DFT results

rhombohedral BaIr$_{2}$Cu (#160), -2.4% biaxial strain in the (0001) plane
functional: r2SCAN
cell length a: 4.255 Å
unit-cell parameter c: 16.74 Å
crystallographic density D$_{x}$: 11.11 g/cc
nearest-neighbor distance averaged over all atoms: 2.644 Å
minimum first-shell distance around Ir: 2.461 Å
maximum first-shell Ir–neighbour separation r$_{max}$: 2.557 Å

hexagonal MoSiC$_{2}$ (#186)
functional: BEEF-vdW
formation energy from the elements: 0.26 eV/atom

rhombohedral AgAl$_{4}$ (#166)
functional: rev-vdW-DF2
volume: 16.6 Å^3/atom

CuNb2Sb3 (P-4m2), +0.75% uniaxial strain along [001]
functional: r²SCAN+SOC
DOS near E$_{F}$ (about ±0.2 eV): 0.554 states/eV per atom
elastic strain energy: 0.693 meV/atom
axial stress under uniaxial loading (tensile positive): 1.374 GPa